r2SCAN+rVV10 shifted to the HSE06 gap predicts that monoclinic C₃H₄CuN₃S in P2₁/c has a refractive index n at 45° from [100] (λ = 589 nm) of 1.90, an index of refraction for b-polarized light (589 nm) of 2.08 and a refractive index at 589 nm at 21° to the c axis of 2.15.
r2SCAN+rVV10 shifted to the HSE06 gap predicts that orthorhombic U₂Tl₂S₅ in Cmce has a refractive index along the a axis at 589 nm of 3.01, an index of refraction for b-polarized light (589 nm) of 3.38 and a refractive index n_c at 589 nm of 3.39.
r2SCAN shifted to the HSE06 gap gives SiP2O7 in P21/c a refractive index n at 33° from [100] (λ = 589 nm) of 1.68, a refractive index at 589 nm at 47° to the c axis of 1.69 and an index of refraction for b-polarized light (589 nm) of 1.70.
r2SCAN shifted to the HSE06 gap gives monoclinic GdSO₅H in P2₁/c a refractive index at 589 nm at 28° to the c axis of 1.69, a refractive index n at 50° from [100] (λ = 589 nm) of 1.70 and an index of refraction for b-polarized light (589 nm) of 1.71.
r2SCAN+rVV10 shifted to the HSE06 gap gives trigonal TbPbKCl₆ in P3̄1c a n_o(589 nm) of 1.83 and a refractive index n_c at 589 nm of 1.77.
r2SCAN+U shifted to the HSE06 gap gives beta-ferrous sulfate a refractive index along the a axis at 589 nm of 1.71, an index of refraction for b-polarized light (589 nm) of 1.72 and a refractive index n_c at 589 nm of 1.72.
r2SCAN+U+rVV10 shifted to the HSE06 gap predicts that triclinic C₂H₆KO₁₀P₂V₂ in P1̄ has a refractive index for 589 nm light polarised at an angle of 49° to the b-axis of 1.70, a refractive index at 589 nm at 17° to the c axis of 1.72 and a refractive index n at 44° from [100] (λ = 589 nm) of 1.86.
r2SCAN shifted to the HSE06 gap predicts that Ba3Ga2SnO8 in P-3m1 has a n_o(589 nm) of 1.91 and a refractive index n_c at 589 nm of 1.99.